Simulation summary

MIM structure with a monoclinic HfO2(010) dielectric, TiN(001) electrodes and 3.7 × 10¹⁴ cm⁻² of excess O, Hf atom (bonded to 5 O at 1.94 to 2.27 Å and 1 F at 2.20 Å; bonded to the added F; 3.0 Å into the monoclinic HfO2(010) from the electrode's outer plane) at F on O's site (2.0 Å into the monoclinic HfO2(010) from the electrode's outer plane) in a stack
functional: r²SCAN ΔSCF
remark: atoms' shifts narrowly missed their lab check; one small model of the interface; a final state screened by an electron from the metal, up to 1 eV under the poorly screened one; the frozen core made Hf's shifts 21% too large in test molecules
ΔEB(Hf 4f) relative to the same atom in the defect-free system: 0.16 eV